At the DFT-r2SCAN level, CPbY<sub>3</sub> in Pm-3m, cubic (biaxial ε<sub>∥</sub> = -1.6%, (110) plane) shows a calculated density of 6.991 g cm⁻³, a mean nearest-neighbour (NN) spacing of 2.627 angstrom, a shortest Y–neighbor distance in the first coordination shell of 2.415 angstrom, a distance from yttrium to the furthest atom in its first coordination sphere of 2.445 angstrom and a perpendicular strain ε<sub>⊥</sub> along the (110) normal of 0.829 %.